{"compound": "Sc6NpO12", "space_group": "R-3, no. 148", "method": "r²SCAN", "minimum Np–O interatomic distance [Å]": 2.05, "minimum Sc–O interatomic distance [Å]": 2.06}
{"compound": "Tl4Ag6S5", "space_group": "P31m", "method": "r2SCAN+rVV10", "minimum Ag–S interatomic distance [Å]": 2.38, "minimum Tl–S interatomic distance [Å]": 3.04}
{"compound": "Mg4AuGa", "space_group": "R-3m", "method": "r²SCAN", "minimum Mg–Au interatomic distance [Å]": 2.77, "minimum Mg–Ga interatomic distance [Å]": 2.78}
{"compound": "Zr5Fe2", "space_group": "C2/c, no. 15", "method": "r²SCAN", "minimum Zr–Fe interatomic distance [Å]": 2.47}
{"compound": "RbMn5S8", "space_group": "P1, no. 1", "method": "r²SCAN", "minimum Mn–S interatomic distance [Å]": 2.29, "minimum Rb–S interatomic distance [Å]": 3.32}
{"compound": "SrCuGaAl", "space_group": "R3m", "method": "r²SCAN", "minimum Cu–Al interatomic distance [Å]": 2.46, "minimum Cu–Ga interatomic distance [Å]": 2.64, "minimum Sr–Cu interatomic distance [Å]": 3.17}
{"compound": "Nb14MoAl", "space_group": "P4/mmm, no. 123", "method": "r²SCAN", "minimum Nb–Mo interatomic distance [Å]": 2.81, "nearest-neighbour spacing d(Nb–Nb) [Å]": 2.82, "minimum Nb–Al interatomic distance [Å]": 2.87}
{"compound": "ScCuAs2", "space_group": "P4/nmm, no. 129", "method": "r²SCAN", "minimum Cu–As interatomic distance [Å]": 2.48, "nearest-neighbour spacing d(As–As) [Å]": 2.66, "minimum Sc–As interatomic distance [Å]": 2.82}